PW91 run on Ta3CN2 (#25), -0.8% [100] uniaxial strain finished: N(E) within ~0.4 eV of E_F = 0.235 states/eV per atom